crystal, symmetry, case, theory, remark, "Ta-rich equilibrium activation enthalpy of diffusion via V_Ta, with its most stable site as the zero of energy [eV]", "activation energy for Ta-vacancy-mediated diffusion at equilibrium under C-rich conditions, referenced to the most stable site [eV]"
tantalum hemicarbide, "P3̄m1, #164", "dissolved Y, rich limits set by the pure elements or spontaneous vacancies, ignoring other compounds", DFT-r2SCAN, this method missed its lab check, 8.60, 7.51
tantalum carbide, "Fm3̄m, #225", "dissolved Hf, rich limits set by the pure elements or spontaneous vacancies, ignoring other compounds", PBEsol on r2SCAN geometries, the same calculation in r2SCAN missed its lab check, 8.99, 8.56